First-principles data

Task: estimate the r2SCAN+rVV10 result for a gain peak (mostly the antisymmetric C-H stretch of CH3 bonded to N; the lower in wavenumber of 2 such) in the infrared difference spectrum (after less before, reacting groups only, field normal to the surface, 20 cm-1 line width) of the step N-H* + Hf(NEtMe)4 → N-Hf(NEtMe)3* + HNEtMe on (2×1)-reconstructed Si(100) surface with each dimer capped by one NH2 and one H and all NH2 on the same side of the row (cell area 1.2 nm²) (remark: not checked against measurements; the product may have lower forms).
Answer: infrared intensity gained (per cell, as that of one line of the same height) 33 km/mol

Q: What does r2SCAN+rVV10 give for a gain peak (mostly the wag of CH2 bonded to two C) in the infrared difference spectrum (after less before, reacting groups only, field normal to the surface, 20 cm-1 line width) of the step N-H* + Si(nPr)(OMe)3 → N-Si(nPr)(OMe)2* + MeOH on β-Si3N4(0001) functionalized with NH2 at 6.0/nm² and NH at 6.0/nm² (cell area 1.5 nm²) (remark: not checked against measurements; the product may have lower forms)?
A: The infrared intensity gained (per cell, as that of one line of the same height) is 2.1 km/mol.